Computed values

The Ge–F complex (GeSi–FO) in quartz (SiO<sub>2</sub>) [No. 154] (charge 0, spin 1/2, about C1 symmetry, nucleus: O with 2 Si at 1.62 Å, 3.24 Å from the atom with the most spin) was studied in r2SCAN on HSE06 geometries, where its nuclear quadrupole coupling constant of ¹⁷O equals -5.16 MHz and its spin density integrated over the atom's Voronoi cell equals 0.023 electrons.
a reorganized amorphous InGaZnO<sub>4</sub> surface with OH termination after HF adsorption to a coverage of 5.2 nm⁻² (1.16 nm² supercell) was studied in r2SCAN+rVV10 (remark: a rebuilt layer, which a real surface needn't reach; one patch of a glass that a learned potential made), where its avg. Bader partial charge prior to modification, surface O binding 1 added H equals -1.26 e, its mean net atomic charge (Bader) after modification, surface O with 1 added H neighbours equals -1.27 e, its mean length of the intact back bonds to Ga, In, Zn before the modification (surface O bonded to 1 H of the added atoms) equals 1.969 Å and its mean length of the intact back bonds to Ga, In, Zn after the modification (surface O bonded to 1 H of the added atoms) equals 2.061 Å.
the dissociation step *CHCC → *CH + *C2 on the (0001) facet of Ru was studied in optB88-vdW//rev-vdW-DF2 (remark: the same calculation in rev-vdW-DF2 missed its lab check), where its transition-state energy relative to the adsorbed reactant equals 1.01 eV.
Within RPBE//r2SCAN+rVV10, the reaction RuO4 → RuO3* + O* (dissociative adsorption) on Cu(111) clean surface (0.88 nm² supercell) (remark: not checked against measurements; a structure isn't fully relaxed) is found to have an energy of the product relative to the separated reactants of -0.42 eV.